[B2GP-PLYP-D3(BJ)//ωB97X-D3(BJ)] gaseous LaI2(OH), name: hydroxodiiodolanthanum (remark: not checked against measurements): vertical IP = 9.17 eV, adiabatic IE with rearrangement upon ionization = 8.24 eV, adiabatic electron affinity = 1.28 eV
[r2SCAN with semicore states] amorphous In-Ga-Zn oxide (In:Ga:Zn = 1:3:2), O atom (bonded to 1 In and 2 Ga at 1.84 to 2.24 Å), defect-free, quenched sample 2 (remark: such values missed their lab check; a learned potential made the glass): ¹⁷O QCC (C_Q) = 6.11 MHz
[rev-vdW-DF2] SiH3Cl adsorbed on Mo(110) (remark: this method missed its lab check on binding energies; some starts fell apart, so it may be short-lived): free energy of adsorption with harmonic vibrational contributions at 200 °C and 10 Pa = -1.36 eV, free energy of adsorption with harmonic vibrational contributions at 300 °C and 10 Pa = -1.11 eV, free energy of adsorption with harmonic vibrational contributions at 400 °C and 10 Pa = -0.86 eV
[rev-vdW-DF2] the reaction CHOH* → CH* + OH* on Ru(0001) (remark: this method missed its lab check): forward barrier Ea,fwd, referenced to the adsorbed reactant = 0.36 eV
[PBEsol on rescaled r2SCAN geometries (VASP)] Al [Fm-3m], calcium replacing aluminum at the intrinsic stacking fault on the (111) plane (remark: not checked against measurements): segregation energy at the site closest to the fault plane (negative = bound) = -0.210 eV
[optB88-vdW//rev-vdW-DF2] reaction NiF* → Ni* + F* on Ni-terminated δ-Ni2Si(100) (axes b < a < c) (remark: the same calculation in rev-vdW-DF2 missed its lab check; the saddle is mainly another motion than the bond's breaking): forward barrier Ea,fwd, referenced to the adsorbed reactant = 0.14 eV
[rev-vdW-DF2//r2SCAN+rVV10] amorphous SiO2 with 1.4 free OH per nm², etch step (*O)3Si(OH) + H2O(g) → (*O)2Si(OH)2 + *OH (H2O breaking the Si-O back bond), at the Si that starts bonded to O at 1.62, O at 1.64, O at 1.64 and O at 1.66 Å, whose 1.66 Å bond breaks, 1.45 nm² cell (remark: not checked against measurements; one patch of a glass that a learned potential made; one site of one small amorphous model; other bonds change too; the surface is metastable, as it has a lower form): energy of the product state with respect to the non-interacting reactants = -1.70 eV
[PBEsol on r2SCAN+rVV10 geometries] NiAl(001)/BaTiO3(001)/NiAl(001) capacitor (P4mm film, Ni-terminated electrodes) under short-circuit boundary conditions, 16 cation planes thick, ending in TiO2 below and BaO above, CsCl-type NiAl strained to fit the film, abrupt single-domain model, polarized toward the top interface (remark: not checked against measurements; a band edge is near the Fermi level in r2SCAN+rVV10, so carriers may spill into the film): electric field in the film perpendicular to the interfaces (positive in the polarisation direction) = -0.1 MV/cm
[r²SCAN] Al2Au [Fm-3m], hydrogen interstitial (H_i), another low-lying configuration, hydrogen surrounded by 1 gold and 2 aluminum atoms, 1.56 Å from the nearest aluminum position in the pristine host (remark: rough, from a coarse k-mesh): defect relaxation volume = 4.3 Å3
[HSE] ZnO, substitutional nitrogen impurity at the oxygen site complexed with an oxygen vacancy (N_O–V_O), charge 0, spin 1/2, about Cs symmetry, nucleus: N with 4 Zn at 1.87 to 1.96 Å, part of the defect, 4.55 Å from the atom with the most spin (remark: this charge is never the stable one): l = 1 component of the spin population in the atom's PAW sphere = 0.051 electrons
[r²SCAN] AlNi [Pm-3m], palladium diffusion via vacancies, Ni-site substitutional–vacancy pair, vacancy also on the Ni site (remark: not checked against measurements): Eb(solute–vacancy), with Eb > 0 for attraction = 0.04 eV
[HSE] SiO2 on the polar faces of 4H-SiC (model 2), Si atom (bonded to 1 H at 1.47 Å and 3 C at 1.88 to 1.89 Å; 0.8 Å into the 4H-SiC from the interface at the Si face (0001) of 4H-SiC) in a stack (remark: one small model of the interface): IAO atomic charge of silicon in the electronic ground state = 0.91 e
[r2SCAN+rVV10] otherwise H-passivated 4H-SiC(000-1) surface with bilayer-high steps, reaction B(CH3)3(g) → B(CH3)2* + CH3* (dissociative adsorption; B(CH3)2 goes to the C atom and CH3 to the Si atom) at an atom of a step's edge and a top atom bonded to it (bare Si and bare C), 2.62 nm² supercell (remark: not checked against measurements): energy of adsorption before reaction, with negative values for bound states = -0.95 eV, overall reaction energy, from the separated reactants to the product = -2.86 eV
[transition-state theory on optB88-vdW//r2SCAN+rVV10] bare Cu(111), reaction Cu(hfac)2 → Cu(hfac)* + hfac* (Cu(hfac)2 = bis(hexafluoroacetylacetonato)copper), 1.48 nm² cell, gas at 10 Pa (remark: r2SCAN+rVV10 missed its lab check on sticking probabilities; a lower, reacted state exists): common logarithm of the rate coefficient for the reverse process (per second) at 250 °C = 10.4
[PBE0-D3(BJ)//ωB97X-D3(BJ)] gas-phase dissociative ionization e⁻ + GaMe2(iBu) → GaMe(iBu)⁺ + CH3 + 2 e⁻ (remark: not checked against measurements): Eth (thermochemical, 0 K) = 8.74 eV
[transition-state theory on rev-vdW-DF2//r2SCAN+rVV10] bare Co(0001), etch step NF3(g) → 2 F (each on 3 Co) + NF (on 3 Co) (NF3 breaking its N-F bond), 0.84 nm² cell (remark: not checked against measurements): log10 of the reaction rate per free site (s⁻¹) from the gas at 1 Torr and 600 °C = 3.9